Simulation summary

compound; symmetry; case; functional; remark; result; measured
Ni4CaSrF12; #12; -; TM; -; net spin moment 0.44 μB/atom; -
MoRu2Ni2; I4mm; (110) surface, 5.5 Å film; HISS; doubtful: it includes the strain energy of another functional's geometry; specific surface energy 2.72 J m⁻²; -
Mg2Ge; #157; Zn at the Mg position (Zn_{Mg}) (4-fold site), on 1 of 18 sublattice sites; PET-OMat-S (machine-learned potential); -; substitution energy E_sub 0.30 eV; -
CrTiHfSi2; #65; -; DFT (LDA); -; density of electronic states g(E) within roughly 0.4 eV on either side of the Fermi level 0.581 states/eV per atom; -
Pd2Co5Fe3; #156; Al at the Fe position (Al_{Fe}) (site 3 of 3), with 16.7% aluminum; DFT (r2SCAN); -; "length of lattice vector a 2.634 Å; c lattice constant 20.38 Å; average distance from the impurity site to the 12 nearest atoms 2.596 Å; volume change per atom 0.786 %"; -
Li2RbF3; #139; (100) facet, slab thickness = 7.7 Å; r²SCAN+D3(BJ)-ATM; -; specific surface energy 0.59 J m⁻²; -
zircon (ZrSiO4); -; W at the Zr position (W_{Zr}), on 1 of 8 sublattice sites; hybrid DFT (HSE06); -; "calculated largest gap near EF 2.841 eV; calculated energy gap between occupied and unoccupied states 1.213 eV; total magnetic moment per cell 2 μ_B; max. atomic spin moment ms 1.590 μ_B"; undoped ZrSiO4 (body-centred tetragonal, I41/amd): band gap = 6.5 eV (approximate experimental value)
Ni3C; #182; Pd at the Ni position (Pd_{Ni}), on 1 of 18 sublattice sites; DFT (r2SCAN); -; substitution energy E_sub 0.48 eV; -
Al2TbSi2; #164; (11-20) facet, slab thickness = 4.2 Å; DFT (PBEsol); -; "mean NN distance 2.559 Å; height difference between the highest and lowest nuclei in the film 2.460 Å; min. internuclear distance 2.481 Å"; -
Sr2GeAsSb; #2; (010) facet, slab thickness = 14.0 Å; rMS-RPBEl; -; WF 3.06 eV; -
Ni4CuAl3; P4/mmm; (110) surface, 6.1 Å film; DFT (r2SCAN); -; WF 4.88 eV; -
WMo5C3; Cm; neutral C vacancy (next to 4 Mo and 2 W), 36-atom cell, from the pure elements; PET-OMat-S (machine-learned potential); -; formation energy E_f 0.55 eV; -
Ba3GeO; #62; (100) facet, slab thickness = 15.1 Å; hybrid DFT (HSE06); doubtful: it includes the strain energy of another functional's geometry; specific surface energy 0.42 J m⁻²; -
PrO; #225; La at the Pr position (La_{Pr}), on 1 of 16 sublattice sites; DFT (PBEsol); -; "density of electronic states g(E) within roughly 0.4 eV on either side of the Fermi level 2.858 states/eV per atom; spin polarisation in the vicinity of the Fermi level 81.13 %; total magnetic moment per cell 32.8 μ_B; max. atomic spin moment ms 1.901 μ_B"; -
InPtMg; -; film, in (100) orientation,, around 14 angstroms thick, outermost indium swapped out for tin; BEEF-vdW; -; WF 4.23 eV; -
VSCl; #12; atomically thin sheet, 1L nanosheet; rVV10; -; cleavage energy 0.36 J m⁻²; -
Sn2GaLa6; #189; (10-10) facet, slab thickness = 14.1 Å; DFT (r2SCAN); -; WF 2.58 eV; -
Fe2Pd5; C2/c; (001) surface, 7.0 Å film; HISS; -; net spin moment 1.15 μB/atom; -
Ga2In2AsSb3; #6; -; DFT (r2SCAN); -; "length of lattice vector a 7.254 Å; lattice constant b 4.378 Å; c lattice constant 7.627 Å"; -
TlCu2InCl6; R-3; neutral He interstitial, 40-atom cell; hybrid DFT (HSE06); -; "calculated largest gap near EF 2.789 eV; calculated energy gap between occupied and unoccupied states 2.789 eV"; -
SnGe3Si6; #160; As at the Si position (As_{Si}) (site 6 of 6), on 1 of 42 sublattice sites; hybrid DFT (HSE06); -; "calculated largest gap near EF 0.285 eV; calculated energy gap between occupied and unoccupied states 0.000 eV"; -
Mg2C3; C2/m; Ca substituting for Mg, 1 in 24; DFT (PBEsol); doubtful: the cell isn't fully relaxed; substitution energy E_sub -0.68 eV; -
Mo2W3Nb; #123; (101) facet, slab thickness = 12.0 Å; WC; -; WF 3.64 eV; -
NpYSb2; #123; (110) facet, slab thickness = 6.1 Å; DFT (LDA); doubtful: it includes the strain energy of another functional's geometry; specific surface energy 0.80 J m⁻²; -
HfSn3O8; Cm; neutral O interstitial, 36-atom cell; r²SCAN+D3(BJ)-ATM; -; "calculated largest gap near EF 3.015 eV; calculated energy gap between occupied and unoccupied states 3.015 eV"; -
Al6CuPt3; #156; (11-20) facet, slab thickness = 8.4 Å; r²SCAN+SOC; doubtful; density of electronic states g(E) within roughly 0.2 eV on either side of the Fermi level 0.332 states/eV per atom; -
AuInBi; P3m1; (11-20) surface, 4.7 Å film; WC; -; WF 3.97 eV; -
Pt3Rh; #166; (11-20) facet, slab thickness = 12.4 Å; BEEF-vdW; -; density of electronic states g(E) within roughly 0.2 eV on either side of the Fermi level 1.866 states/eV per atom; -
PtLa2As; #63; -; MGGAC; -; density of electronic states g(E) within roughly 0.2 eV on either side of the Fermi level 0.696 states/eV per atom; -
Ba2PdZn4Ge3; C222; Ga substituting for Zn (site 1 of 3), 1 in 12; DFT (LDA); doubtful: it includes the strain energy of another functional's geometry; substitution energy E_sub -0.21 eV; -
Cr2FeS4; #12; (001) facet, slab thickness = 5.1 Å; hybrid DFT (HSE06); doubtful: the result may have an error that comes from the set-up or the analysis; WF 5.61 eV; -
CoHfSi; #129; (100) facet, slab thickness = 7.4 Å; DFT (PBEsol); -; WF 4.15 eV; -